DFT results

compound, space group, system, method, computed band gap [eV]
Sc5GeTe4, No. 87, "(100) facet, 13.7 Å film", HSE06, 0.0
Pd2NiAu3Sn6, No. 12, "(110) facet, 8.1 Å film", SOGGA, 0.0
Nb4GeSe8, C2/m, "sheet, 1 layer", HSE06, 0.0
Y4Pd2Ag, No. 166, "(10-11) facet, 12.6 Å film", BLYP, 0.0
YAl, No. 63, "(001) facet, 6.6 Å film", HSE12+SOC, 0.0
L21 MgNi2Sb, -, "(110) facet, 4.3 Å film", HSE06, 0.0
CsVS2, C2/c, -, LDA, 0.0
Sr2CuO2ClI, No. 107, "(100) facet, 7.9 Å film", HISS, 0.0